How well do first-principles methods describe ZnO2 (Pa-3)?

Density: calculated: r2SCAN meta-GGA 5.59 g/cm³; r2SCAN+rVV10 5.65 g/cm³; DFT (PBEsol) 5.576 g/cm³; HSE06 hybrid DFT 5.548 g/cm³; r2SCANh 5.64 g/cm³; r2SCAN+U 5.59 g/cm³ | expt.: 5.5 g/cm³; 5.6 g/cm³ (cubic, X-ray density, Z = 4)
Lattice constant a: calculated: HSE06 hybrid DFT 4.885 Å; DFT (PBEsol) 4.869 Å; r2SCAN meta-GGA 4.873 Å | expt.: 4.871 Å (cubic, X-ray diffraction)
Formation energy: calculated: SCAN+rVV10 -0.988 eV/atom; MACE-MPA-0 (machine-learned potential) -0.891 eV/atom; r2SCANh -0.897 eV/atom; r2SCAN+U -0.986 eV/atom; DFT (PBEsol) -0.834 eV/atom; r2SCAN+rVV10 -0.948 eV/atom; HSE06 hybrid DFT -0.777 eV/atom; PBEsol+D3(BJ) -1.063 eV/atom; optPBE-vdW -0.948 eV/atom; WC -0.929 eV/atom; r2SCAN meta-GGA -0.887 eV/atom | expt.: -300 kJ/mol, or -1.04 eV/atom (formation enthalpy)